DFT results

tetragonal ZrRh₅Al₄ (P4/mmm) was studied in DFT-r2SCAN (remark: metallic, and in good metals electrons carry most of the heat), where its Pugh's ratio B/G equals 1.98, its longitudinal wave velocity equals 6.39 km/s, its transverse sound velocity equals 3.51 km/s, its Debye velocity equals 3.91 km/s, its θD equals 483 K and its amorphous limit of the lattice thermal conductivity equals 1.3 W m⁻¹ K⁻¹.

Within r2SCAN+U, tetragonal MoSb₄O₁₂ (I4/mmm) is found to have a Pugh's ratio B/G of 1.45, a longitudinal wave velocity of 7.36 km/s, a transverse sound velocity of 4.41 km/s, a Debye velocity of 4.88 km/s, a θD of 625 K and an amorphous limit of the lattice thermal conductivity of 1.7 W m⁻¹ K⁻¹.

monoclinic YTi₂TaO₈ (C2/m) was studied in DFT-r2SCAN, where its Pugh's ratio B/G equals 1.78, its longitudinal wave velocity equals 6.72 km/s, its transverse sound velocity equals 3.81 km/s, its Debye velocity equals 4.24 km/s, its θD equals 552 K and its amorphous limit of the lattice thermal conductivity equals 1.5 W m⁻¹ K⁻¹.

Within DFT-r2SCAN, SrPt6Ga4 (P-6m2) (remark: metallic, and in good metals electrons carry most of the heat) is found to have a Pugh's ratio B/G of 3.15, a longitudinal wave velocity of 4.12 km/s, a transverse sound velocity of 1.95 km/s, a Debye velocity of 2.19 km/s, a θD of 255 K and an amorphous limit of the lattice thermal conductivity of 0.68 W m⁻¹ K⁻¹.

Within DFT-r2SCAN, cubic Gd₆Mg₂₃C (Fm3̄m) (remark: metallic, and in good metals electrons carry most of the heat) is found to have a Pugh's ratio B/G of 1.58, a longitudinal wave velocity of 4.73 km/s, a transverse sound velocity of 2.77 km/s, a Debye velocity of 3.07 km/s, a θD of 317 K and an amorphous limit of the lattice thermal conductivity of 0.68 W m⁻¹ K⁻¹.

Within DFT-r2SCAN, tetragonal Y₂Ni₄GaSi₃ (P4̄m2) (remark: metallic, and in good metals electrons carry most of the heat) is found to have a Pugh's ratio B/G of 2.11, a longitudinal wave velocity of 6.12 km/s, a transverse sound velocity of 3.30 km/s, a Debye velocity of 3.68 km/s, a θD of 445 K and an amorphous limit of the lattice thermal conductivity of 1.2 W m⁻¹ K⁻¹.

Within r2SCAN+U, CaFeTeO6 (P-31c) is found to have a Pugh's ratio B/G of 2.11, a longitudinal wave velocity of 6.12 km/s, a transverse sound velocity of 3.30 km/s, a Debye velocity of 3.68 km/s, a θD of 470 K and an amorphous limit of the lattice thermal conductivity of 1.3 W m⁻¹ K⁻¹.

Mg2PdAu4Zn (P4/mmm) was studied in DFT-r2SCAN (remark: metallic, and in good metals electrons carry most of the heat), where its Pugh's ratio B/G equals 4.47, its longitudinal wave velocity equals 3.53 km/s, its transverse sound velocity equals 1.46 km/s, its Debye velocity equals 1.66 km/s, its θD equals 194 K and its amorphous limit of the lattice thermal conductivity equals 0.55 W m⁻¹ K⁻¹.